DFT results

PBE+D3(BJ) predicts that the (110) surface of KNaSe (space group F-43m) (12.9 Å film) has an electron affinity of 1.67 eV.